Calculated properties

We ran HSE06 on interstitial H near the interfaces of ZrO2 over SiO2 on Si(001) (depth 2.4 Å in the amorphous ZrO2, from interface 2 (the first interface between SiO2 and ZrO2), 1 O neighbours in charge state +1, 2 Zr in charge state -1) (remark: one site in one model) and found that its net spin magnetic moment in charge state -1 is 0.00 Bohr magnetons, its shortest bond distance from the H atom, to a neighbouring Zr, charge state -1 is 2.021 Å and its IAO-based partial atomic charge on H at total charge -1 is -0.34 e.
When the O interstitial near the SiO2/4H-SiC(1-100) interface (0.1 Å from interface 2 on the a-SiO2 side, q = +2: 1 C + 2 Si neighbours, q = -2: 2 Si neighbours) is calculated with HSE06 (remark: one site in one model), the net spin magnetic moment in charge state +1 is 1 Bohr magnetons, the shortest bond distance from the O atom, to a neighbouring C, charge state +1 is 1.407 Å, the IAO-based partial atomic charge on O at total charge +1 is -0.56 e and the largest local magnetic moment by Hirshfeld analysis, on C, charge state +1 is 0.53 Bohr magnetons.
We ran HSE06 on a Ga vacancy with added 3 H near the interface of Al2O3 on As-terminated In0.5Ga0.5As(001) (in the In0.5Ga0.5As, 5.4 Å away from interface 1 with Al2O3, top (001) face, arsenic termination) (remark: one site in one model) and found that its net spin magnetic moment in charge state +2 is 0.00 Bohr magnetons.
We ran HSE06 on an In vacancy near the heterointerface of In0.5Ga0.5As grown pseudomorphically on InP(001) (5.1 Å into the In0.5Ga0.5As from interface 1, site bonded to 4 As) (remark: one site in one model; the defect moves or rebonds away from this site) and found that its net spin magnetic moment in charge state 0 is 1 Bohr magnetons, its shortest As-As distance across the vacancy in charge state 0 is 2.48 Å and its largest local magnetic moment by Hirshfeld analysis, on Ga, charge state 0 is 0.20 Bohr magnetons.
We ran HSE06 on an O vacancy near the interface of amorphous HfO2 on amorphous In2O3 (3.7 Å into the amorphous In2O3 from interface 1, at a site bonded to 3 In) (remark: one site in one model) and found that its net spin magnetic moment in charge state +1 is 1 Bohr magnetons, its shortest In-In distance across the vacancy in charge state +1 is 3.63 Å and its largest local magnetic moment by Hirshfeld analysis, on In, charge state +1 is 0.41 Bohr magnetons.
When a Ge dangling bond (backed by three O) with added OH near the interface of GeO2 on Ge(001) (3.6 Å into the a-GeO2 from interface 2) is calculated with HSE06 (remark: one site in one model), the net spin magnetic moment in charge state 0 is 0.00 Bohr magnetons.
We ran HSE06 on interstitial C near the interface of amorphous HfO2 on amorphous InGaZn4O7 (1.1 Å into the amorphous InGaZn4O7 from interface 2, bonded to 3 O at charge +4, bonded to 1 In + 2 O at charge 0) (remark: one site in one model; the defect moves or rebonds away from this site) and found that its net spin magnetic moment in charge state 0 is 0.00 Bohr magnetons, its shortest bond distance from the C atom, to a neighbouring O, charge state 0 is 1.230 Å and its IAO-based partial atomic charge on C at total charge 0 is 0.32 e.
We ran HSE06 on a near-interface Ga vacancy, HfO2 on (0001) GaN (depth 6.1 Å in GaN, interface 1 = Ga-polar (0001) GaN meeting HfO2, 4 N nearest neighbours) (remark: one site in one model; the defect moves or rebonds away from this site) and found that its net spin magnetic moment in charge state +4 is 1 Bohr magnetons, its shortest N-N distance across the vacancy in charge state +4 is 1.26 Å and its largest local magnetic moment by Hirshfeld analysis, on N, charge state +4 is 0.75 Bohr magnetons.
We ran HSE06 on an As dangling bond (backed by two Ga) with added SH near the interface of Al2O3 on As-terminated GaAs(001) (in the GaAs, 0.7 Å away from interface 1 with Al2O3, top (001) face, arsenic termination) (remark: one site in one model; the passivant also bonds to other atoms) and found that its net spin magnetic moment in charge state +2 is 0.00 Bohr magnetons.
When an O vacancy with 2 H atoms added near the interface between Al2O3 and GaN(0001) (0.8 Å deep in a-Al2O3 on Ga-face GaN (0001), interface 1) is calculated with HSE06 (remark: one site in one model), the net spin magnetic moment in charge state 0 is 0.00 Bohr magnetons.
When an In dangling bond (backed by two As and two O) with Si in place of the In near the interface of Al2O3 on In-terminated InAs(001) (1.0 Å deep in InAs, from interface 1 at its cation-terminated top (001) face bordering Al2O3) is calculated with HSE06 (remark: one site in one model), the net spin magnetic moment in charge state +1 is 1 Bohr magnetons, the shortest bond distance from the Si atom, to a neighbouring O, charge state +1 is 1.718 Å, the IAO-based partial atomic charge on Si at total charge +1 is 0.90 e and the largest local magnetic moment by Hirshfeld analysis, on Si, charge state +1 is 0.30 Bohr magnetons.
When interstitial hydrogen near the interface of a HfO2/SiO2 stack on Si0.75Ge0.25(001) strained to the Si lattice (located 1.3 Å into the amorphous SiO2 film from interface 1, the upper (001) Si0.75Ge0.25 surface, attached to 1 Si at charge +1 and to 1 Si at charge -1) is calculated with HSE06 (remark: one site in one model; its rebonding leaves an atom further out short of a bond), the net spin magnetic moment in charge state 0 is 1 Bohr magnetons, the shortest bond distance from the H atom, to a neighbouring Si, charge state 0 is 1.477 Å, the IAO-based partial atomic charge on H at total charge 0 is -0.16 e and the largest local magnetic moment by Hirshfeld analysis, on Si, charge state 0 is 0.48 Bohr magnetons.
When O_i point defect near the interface of a-HfO2 on a-InGaZnO4 (interface 1, depth 0.0 Å (a-HfO2), coordinated by 2 O at charge +2 and by 1 Ga, 1 Hf, 1 Zn at charge -2) is calculated with HSE06 (remark: one site in one model), the net spin magnetic moment in charge state +1 is 1 Bohr magnetons, the d_min of the O atom (bond to O, q = +1) is 1.307 Å, the IAO-based partial atomic charge on O at total charge +1 is -0.23 e and the largest local magnetic moment by Hirshfeld analysis, on O, charge state +1 is 0.49 Bohr magnetons.
When H interstitial close to the Si(001)/HfSiO4 interface (in amorphous HfSiO4, 0.2 Å from interface 1 (HfSiO4 on the top Si(001) surface), bonded to 1 Si for q = +1 and 1 Si for q = -1) is calculated with HSE06 (remark: one site in one model), the net spin magnetic moment in charge state +1 is 0.00 Bohr magnetons, the shortest bond distance from the H atom, to a neighbouring Si, charge state +1 is 1.474 Å and the IAO-based partial atomic charge on H at total charge +1 is -0.14 e.
We ran HSE06 on Au on Si's site near the interface of pseudomorphic Si0.75Ge0.25 on Si(001) (2.1 Å into the Si0.75Ge0.25 from interface 1, at a site bonded to 4 Si) (remark: one site in one model) and found that its net spin magnetic moment in charge state 0 is 1 Bohr magnetons, its shortest bond distance from the Au atom, to a neighbouring Si, charge state 0 is 2.408 Å, its IAO-based partial atomic charge on Au at total charge 0 is 0.63 e and its largest local magnetic moment by Hirshfeld analysis, on Au, charge state 0 is 0.18 Bohr magnetons.